Within PBEsol on HSE06 geometries, a nickel-on-silicon substitution in sinoite (Si2N2O) (charge -1, spin 3/2, about C1 symmetry, nucleus: Si with 1 O at 1.63 Å and 3 N at 1.68 to 1.73 Å, 3.0 Å from the atom with the most spin) is found to have a spin density integrated over the atom's Voronoi cell of 0.011 electrons.
Be_Ti in a-TiB2 (average over sites) was studied in RPBE on r²SCAN geometries (remark: not checked against measurements; a learned potential made the glass; some hops differ from the host atom's; some hops end in hardly any well; sites were chosen for an easy hop of the host's atom), where its activation energy of the vacancy hop relative to that of Ti itself (difference in barriers minus vacancy binding) equals -1.28 eV.
Within GGA-PBEsol, a random distribution of Hf on the Al sublattice of cubic Al [Fm-3m] (c = 2.9/100 per lattice site) is found to have an electronic density of states at the Fermi energy, N(E_F) of 0.42 states/(eV atom).
An ordered monolayer of the phosphonic acid C4H11O3P (R-PO(OH)2 → RPO3H* + H*, R = butyl, H* on a surface anion) on bare tetragonal SrTiO3(001), TiO2-ended (3.3 molecules/nm², 1 per cell) was studied in r²SCAN+rVV10 on rev-vdW-DF2 geometries (remark: not checked against measurements), where its energy change per molecule on reaction of the gas with the uncoated surface (negative if energy is released) equals -3.73 eV.
Al on Si's site next to Sn on Si's site in α-quartz SiO2 [P3221] (charge 0, spin 1/2, about C1 symmetry, nucleus: Al with 4 O at 1.69 to 1.82 Å, part of the defect, 1.82 Å from the atom with the most spin) was studied in HSE (remark: HSE06, which gave the structure, may spread the hole too far; the isotropic part lacks core polarization), where its a_iso(²⁷Al) equals -26.1 MHz and its ²⁷Al dipolar hyperfine coupling b (A_∥ = a_iso + 2b) equals 0.79 MHz.
Within DD-RSH-CAM, a niobium-on-zirconium substitution in ferroelectric orthorhombic ZrO2 (remark: less sure for a partly filled d or f shell; the carriers may be the host's own; a charge may not be stable; this method missed its lab check) is found to have a (−/4−) thermodynamic transition level above the valence band edge of 5.90 eV and a (−/4−) thermodynamic transition level below the conduction band edge of 0.58 eV.
Ru impurity at a Σ19 [1-10](331) symmetric tilt GB in fcc Cu (area per solute atom of 1.11 nm²) was studied in r²SCAN (remark: only its sign was checked against measurements), where its solute-induced change in the work of separation per solute atom in the Rice-Wang model, lowest-energy site on either fracture surface (negative = embrittling) equals 0.17 eV and its change in work of separation per unit area (solute at its most stable site on either fracture surface) equals 0.02 J/m^2.
Within DD-PBE0, an O2 molecule at an interstitial site in amorphous InGaZnO with an In:Ga:Zn ratio of 2:1:2 (remark: a learned potential made the glass; not checked against measurements; it may sooner change its charge at most sites; a lower hop is often missed; one hop doesn't show how mobile it is; the sites that gave a value needn't be typical) is found to have a standard deviation σ over sites neighbouring voids of the smallest energy barrier for O2 to reach another site in one jump in the 0 charge state of 0.67 eV.
The yttrium–yttrium complex (Y_La–Y_La) in hexagonal La2O3 (charge -1, spin 1/2, about C1 symmetry, nucleus: Y with 7 O at 2.23 to 2.78 Å, part of the defect, 7.2 Å from the atom with the most spin) was studied in r²SCAN on HSE06 geometries (remark: the defect's images may have set the spin's place; the isotropic part lacks core polarization), where its A_iso(⁸⁹Y) equals 0.22 MHz and its Y-89 axial HFCC b (A∥ = a_iso + 2b) equals 0.02 MHz.
Within r²SCAN on r²SCAN+rVV10 geometries, a C atom (bonded to 3 C) of intact adsorbed Pt(MeCp)Me3 on p(2×2) asymmetric-dimer reconstruction of clean Si(100) (surface coverage 0.85 nm⁻²) (remark: partly dissociated, with a bond stretched by over 18%; at best metastable, as a reacted form is lower; less sure, as electrons probably drifted into a level that the hole pulls down) is found to have an increase in the adsorbate's Bader electron population with the core hole (an overestimate of the charge transfer) of 0.28.
The ligand transfer F* + HCOOH → HCOO* + HF, which hands HCOO to a top Al atom (originally bonded to 2 O and 2 F) on amorphous Al2O3 with 7.2 F/nm² (surface unit cell of 1.11 nm²) was studied in r²SCAN+rVV10 (remark: one patch of a glass that a learned potential made; the ligand ends on another atom; the surface is metastable, as it has a lower form), where its O-Al distance of the target bond in the product equals 2.97 Å.
Within PBEsol ΔSCF on r²SCAN+rVV10 geometries, an F atom (bonded to Ta, and to Hf of the surface; F-Ta 2.05 Å, F-surface Hf 2.15 Å) of intact adsorbed TaF5 on am-HfO2 with a surface OH concentration of 6.7 per nm² (surface coverage 0.84 nm⁻²) (remark: its lab check passed, but had no case like this; one small patch, and a learned potential made the glass) is found to have a F 1s BE (vs. E_vac of the adsorbate-free surface, one-point calibration to experiment) of 690.33 eV.
Within HSE06 on r²SCAN geometries, an In atom (bonded to 5 O; 3.84 Å from the defect) at an O vacancy holding one H (charge +1; as H on metal; the missing O was bonded to 1 In and 2 Zn; nearest metals Zn at 1.8 Å, Zn at 1.9 Å, In at 2.0 Å, In at 3.2 Å and In at 3.7 Å) in amorphous In-Zn oxide (In:Zn = 5:1) (remark: such values missed their lab check, which had only other elements; a learned potential made the glass) is found to have a ¹¹⁵In quadrupolar coupling constant C_Q of 201 MHz.
Within HSE06 on r²SCAN geometries, an O atom (bonded to 3 In and 1 Ga; 3.41 Å from the defect) at interstitial H (charge +1; as a hydroxyl; nearest metals Ga at 2.4 Å, In at 2.6 Å, In at 2.7 Å, In at 3.4 Å and In at 3.6 Å) in a-In-Ga-O (cation ratio In:Ga = 3:1) (remark: such values missed their lab check; a learned potential made the glass) is found to have a ¹⁷O quadrupole coupling constant (C_Q) of -1.69 MHz.
A surface Co atom (bonded to 9 Co, and to Ru of the adsorbate; level with the adsorbate-free surface's top heavy atom; one of 3 alike) beside intact adsorbed RuCp2 on bare Co(0001) (coverage 1.19 per nm²) was studied in r²SCAN on r²SCAN+rVV10 geometries (remark: partly dissociated, with a bond stretched by over 18%; at best metastable, as a reacted form is lower), where its initial-state Bader charge of Co (no core hole) equals 0.00 e, its Q_Bader of Co (final state, incl. core-hole charge) equals -0.11 e, its ground-state μ_spin(Co) equals 1.81 μ_B, its local spin magnetic moment on Co in the core-hole state equals 0.45 μ_B and its peak-to-peak variation of the initial-state cobalt 2p3/2 shift among like atoms equals 0.19 eV.
Within r²SCAN on HSE06 geometries, Ge on Al's site next to S on N's site in wurtzite AlN [P63mc] (charge +1, spin 1/2, about Cs symmetry, nucleus: N with 3 Al at 1.89 to 1.91 Å and 1 Ge at 1.91 Å, 1.91 Å from the atom with the most spin) (remark: this charge is never the stable one; in a test radical the isotropic part was over 25% off the all-electron value) is found to have an a_iso(¹⁴N) of 44.1 MHz and a dipolar hyperfine coupling T of ¹⁴N (A∥ = A_iso + 2T) of 4.67 MHz.
the antipolar Pbca phase of HfO2 with Sc substituted on 6.25% of the cation sites and 1.56% of the O sites vacant for charge compensation (film constrained in plane to the (111) net of the polar phase, biaxially strained by -3%, own lowest-energy orientation, alloy modeled by one Hf30Sc2O63 SQS) was studied in LDA (remark: not checked against measurements), where its min(a_pc, b_pc, c_pc) equals 4.904 Å, its median of the three pseudocubic lattice parameters equals 4.964 Å and its longest pseudocubic lattice constant equals 5.117 Å.
Within r²SCAN with semicore states, an In atom (bonded to 6 O at 2.11 to 2.28 Å) (the higher in coupling of 2 such) in amorphous 3:2:1 indium-gallium-zinc oxide (no defects, quench #5) (remark: such values missed their lab check, which had only other elements; a learned potential made the glass) is found to have a ¹¹⁵In quadrupolar coupling constant C_Q of 181 MHz.
Within optB88-vdW//rev-vdW-DF2, Ti(CH3)Cl3* splitting into TiCl3* and CH3* on the (111) facet of C54-TiSi2, Si-terminated, with 10.3 Cl per nm² preadsorbed (1.36 nm² surface supercell) (remark: the same calculation in rev-vdW-DF2 missed its lab check on clean surfaces' barriers; the layer has a lower arrangement that the search missed; the surface itself rearranges; counts from the reactant's rearranged layer; may include a further rebuilding of the surface; it binds differently on the clean surface) is found to have a ΔE_TS relative to the clean surface (gas-phase reference for both) of 1.47 eV.
Within harmonic transition-state theory on r²SCAN+rVV10//rev-vdW-DF2, the reaction Ir(cyclo[CCH2CH2CHCHCH2CH2CH])(EtCp)* → Ir(EtCp)* + cyclo[CCH2CH2CHCHCH2CH2CH]* on Ir(100) (remark: the same calculation in rev-vdW-DF2 missed its lab check on barriers; an adsorbate's ring lies on the surface, and has nearly left its metal; the saddle has no imaginary mode on a rigid slab; the barrier may be too low, as DFT didn't follow the whole path) is found to have a log10(k_1/s⁻¹), forward step, T = 200 °C of 2.4, a log10(k_1/s⁻¹), forward step, T = 300 °C of 4.2 and a log10(k_1/s⁻¹), forward step, T = 400 °C of 5.5.
SiCl2OCH3(ads) → SiClOCH3(ads) + Cl(ads) on clean Si-terminated ZrSi2(021), axes c < a < b was studied in harmonic transition-state theory on optB88-vdW//rev-vdW-DF2 (remark: the same calculation in rev-vdW-DF2 missed its lab check on barriers), where its log10(k_1/s⁻¹), forward step, T = 200 °C equals 3.4, its log10(k_1/s⁻¹), forward step, T = 300 °C equals 5.0, its log10(k_1/s⁻¹), forward step, T = 400 °C equals 6.2 and its log10 of the reverse reaction rate per site in s⁻¹ at unit coverages and 300 °C equals 2.4.
A Sn atom (in C6H18N3Sn; bonded to 3 N, and to Ge of the surface) of the adsorbed product of the step Ge-H* + Sn(NMe2)4 → Ge-Sn(NMe2)3* + HNMe2 on Ge(100)-(2×1) with two H atoms per dimer, one at each end (surface coverage 0.78 nm⁻²) was studied in r²SCAN on r²SCAN+rVV10 geometries (remark: the product may have lower forms), where its initial-state Bader charge of Sn (no core hole) equals 1.64 e, its Q_Bader of Sn (final state, incl. core-hole charge) equals 1.71 e and its increase in the adsorbate's Bader electron population with the core hole (an overestimate of the charge transfer) equals 0.49.
Within collision-limit rate theory on PBE0-D3(BJ)//ωB97X-D3(BJ), the gas-phase ligand exchange Ti(CH3)F3 + Al(CH3)3 → Ti(CH3)2F2 + Al(CH3)2F (remark: not checked against measurements; no saddle was found, and the real rate may be far lower) is found to have an upper bound on log10(k_∞/cm³ molecule⁻¹ s⁻¹) at 100 °C of -10.1, an upper bound on log10(k_∞/cm³ molecule⁻¹ s⁻¹) at 200 °C of -9.8, an upper bound on log10(k_∞/cm³ molecule⁻¹ s⁻¹) at 300 °C of -9.7 and an upper bound on log10(k_∞/cm³ molecule⁻¹ s⁻¹) at 400 °C of -9.6.
Within LAK on r²SCAN geometries, an O atom (bonded to 1 Ga and 2 Zn at 1.87 to 1.92 Å) in amorphous Ga-Zn oxide (Ga:Zn = 1:2) (defect-free, quenched sample 5) (remark: such values missed their lab check; a learned potential made the glass) is found to have a ¹⁷O quadrupole coupling constant (C_Q) of 4.43 MHz.
Within r²SCAN, K on Te's site in α-TeO2 [P41212] is found to have a Bader charge on K for defect charge state q = +1 of 0.87 e, a Bader charge on K for defect charge state q = -1 of 0.86 e and a Bader charge on K for defect charge state q = -3 of 0.84 e.
An O atom (bonded to 1 Al at 1.84 Å and 3 W at 2.10 to 2.21 Å; 3.3 Å from the defect's centre; 1.3 Å outside the electrode's outer plane) at an O vacancy (1.4 Å outside the electrode's outer plane) in a stack of metal-insulator-metal stack (amorphous Al2O3, W(110) electrodes, O excess of 6.2 atoms/nm²) was studied in LAK ΔSCF on r²SCAN geometries (remark: atoms' shifts narrowly missed their lab check; one small model of the interface; the stack has a lower, rebuilt form), where its ΔBE (O 1s, same atom, with defect minus without) equals 0.08 eV.
Within PBE0-D4//rev-vdW-DF2, the sublimation 1/2 Ti2(C7H12N3)4(NtBu)2(s) → TiC18H33N7(g) (C7H12N3 has SMILES C1CN=C2[N-]CCCN2C1) (orthorhombic molecular crystal in Pbca with 4 formula units in the unit cell) (remark: the same calculation in rev-vdW-DF2 missed its lab check on differences between like compounds) is found to have a static sublimation energy without vibrational contributions of 177.7 kJ/mol and a ΔH_subl at 298 K (est., static energy less 2RT) of 172.7 kJ/mol.
Within binary-encounter-Bethe (BEB) theory on G0W0 levels//ωB97X-D3(BJ), gaseous CuCl(C2Me2) (name: (2-butyne)chlorocopper) (remark: not checked against measurements) is found to have a total electron impact ionisation cross-section at 70 eV of 15.7 Å², a total electron impact ionisation cross-section at 100 eV of 15.9 Å², a total electron impact ionisation cross-section at 200 eV of 13.7 Å², a total electron impact ionisation cross-section at 500 eV of 8.79 Å² and a total electron impact ionisation cross-section at 1000 eV of 5.55 Å².
A surface Ru atom (bonded to 3 H and 9 Ru, and to C of the adsorbate; 0.3 Å above the adsorbate-free surface's top heavy atom) beside intact adsorbed CF3 on Ru(0001) surface with a monolayer of hydrogen adsorbed at fcc hollow sites (surface coverage 0.99 nm⁻²) was studied in PBEsol ΔSCF on r²SCAN+rVV10 geometries (remark: its lab check passed, but had no case like this; at best metastable, as a reacted form is lower), where its E_B(Ru 3d5/2) (E_F = 0, calibrated to one experimental line) equals 279.89 eV and its binding energy offset of the ruthenium 3d5/2 photoemission peak from the substrate's own peak equals -0.10 eV.
CH3CH2CH2CH2 on Al/Cu-terminated θ-CuAl2(101) was studied in RPBE//rev-vdW-DF2 (remark: the same calculation in rev-vdW-DF2 missed its lab check), where its formation energy with CH4(g) and H2(g) as reference states equals 3.16 eV.
Within r²SCAN with semicore states, an In atom (bonded to 6 O at 2.09 to 2.44 Å) in a-In-Zn-O (cation ratio In:Zn = 2:1) (no defects, quench #8) (remark: such values missed their lab check, which had only other elements; a learned potential made the glass) is found to have a ¹¹⁵In quadrupolar coupling constant C_Q of 292 MHz.
The magnesium–aluminum complex (Mg_Si–Al_Si) in 4H-SiC (most stable geometry for each charge state) was studied in HSE (remark: the pair may not be bound; not checked against measurements), where its ΔE^f (q = -2, E_F = E_v, hydrostatic, ΔV/V_0 = -1.5%) equals 254 meV, its ΔE^f (q = -2, E_F = E_v, hydrostatic, ΔV/V_0 = +1.5%) equals -253 meV, its formation energy at -2% (001) biaxial strain relative to the unstrained crystal, charge state -2, Fermi level at the valence band maximum equals 457 meV, its formation energy at +2% (001) biaxial strain relative to the unstrained crystal, charge state -2, Fermi level at the valence band maximum equals -856 meV, its ΔE_form (-1% strain, uniaxial stress ∥ [100], q = -2, E_F at VBM, most stable orientation) equals -28 meV and its ΔE_form (+1% strain, uniaxial stress ∥ [100], q = -2, E_F at VBM, most stable orientation) equals -229 meV.